First-principles data

* Si2Cl6* → 2 SiCl3* on Si-terminated CoSi2(111) with 1.8 PF3/nm² preadsorbed, in-plane cell area 1.12 nm²: rev-vdW-DF2 (remark: this method missed its lab check on clean surfaces' barriers; a lower path, on which other bonds change too, may exist; only an estimate, as no saddle converged) activation barrier from the adsorbed reactant 2.04 eV, energy of the transition state relative to the gas-phase reactant 1.43 eV
* reaction Mo(cyclo[CCHCHCHCH])(Cp)* → Mo(Cp)* + cyclo[CCHCHCHCH]* on Mo/N-terminated β-Mo2N(001): RPBE//rev-vdW-DF2 (remark: an adsorbate's ring lies on the surface, and has nearly left its metal; the saddle has no imaginary mode on a rigid slab; the barrier may be too low, as DFT didn't follow the whole path; the barrier may be far too high, as the path may not begin at the reactant's lowest pose) activation barrier from the adsorbed reactant 1.08 eV
* reaction Hf(N(CH3)2)2(NH3)(Cp)* → Hf(HN(CH3)2)(N(CH3)2)(NH2)(Cp)* on Hf/N-terminated HfN(100): rev-vdW-DF2 (remark: this method missed its lab check; a much lower path may exist; further bonds break past the saddle) activation barrier from the adsorbed reactant 1.27 eV
* reaction Ru(Me-amd)* → Ru(CH3NC(CH3)NCH2)* + H* on Al/Ru-terminated RuAl(110), Me-amd: N,N'-dimethylacetamidinate: optB88-vdW//rev-vdW-DF2 (remark: the same calculation in rev-vdW-DF2 missed its lab check) activation barrier from the adsorbed reactant 0.62 eV
* decomposition step of surface-bound cyclic C(O)CCH2CHCCCH2CH2 to cyclic C(O)CCHCHCCCH2CH2 plus adsorbed H on Ir(100): r2SCAN+rVV10//rev-vdW-DF2 (remark: the same calculation in rev-vdW-DF2 missed its lab check) activation barrier from the adsorbed reactant 0.66 eV
* reaction CoCp2* → Co(cyclo[CCHCHCHCH])(Cp)* + H* on Co/Si-terminated CoSi(100) precovered with 5.1 CH3 per nm², in-plane cell area 1.56 nm²: optB88-vdW//rev-vdW-DF2 (remark: the same calculation in rev-vdW-DF2 missed its lab check on clean surfaces' barriers) activation barrier from the adsorbed reactant 0.15 eV, energy of the transition state less that on the clean surface, both relative to the gas 0.29 eV
* decomposition of adsorbed Al(CH3)3 to adsorbed Al(CH3)2 and adsorbed CH3 on Rh(211) with 5.6 preadsorbed Cl atoms per nm², in-plane cell area 1.07 nm²: optB88-vdW//rev-vdW-DF2 (remark: the same calculation in rev-vdW-DF2 missed its lab check on clean surfaces' barriers; a bond is so stretched that an adsorbate may be little more than its pieces; an adsorbed state may be short-lived; it may split as it lands; the saddle has no imaginary mode on a rigid slab; the layer rearranges into a higher form than its reference, and a lower one may exist) activation barrier from the adsorbed reactant 0.07 eV
* the reaction Ni(CH2CHCH)* → Ni* + CH2CHCH* on Al-terminated Ni2Al3(10-11): RPBE//rev-vdW-DF2 activation barrier from the adsorbed reactant 0.53 eV